Computed values

Calculations on trigonal In<sub>3</sub>Ga<sub>2</sub>AlN<sub>6</sub> [P3m1] (uniaxially strained by +3% along [11-20], zero transverse strain) with GFN1-xTB (tight binding) yield a strain energy of 5.236 meV/atom and a uniaxial stress (tension positive) of 3.775 GPa.
With MACE-MPA-0 (machine-learned potential), we obtain for orthorhombic Ag<sub>3</sub>Cu<sub>3</sub>Sn<sub>2</sub> [Pmm2] (-2% biaxial strain parallel to (001)) a strain energy of 3.555 meV/atom and an average in-plane stress (tensile positive) of -1.627 GPa.
Calculations on 4H-Ag (+2.4% (0001) biaxial strain, out-of-plane dimension fixed) with vdW-DF-cx (remark: doubtful) yield a strain energy of 14.05 meV/atom.
Calculations on tausonite (SrTiO<sub>3</sub>) (uniaxially strained by +0.8% along [111]) with GGA-PBE yield a strain energy of 0.613 meV/atom and a uniaxial stress (tension positive) of 2.158 GPa.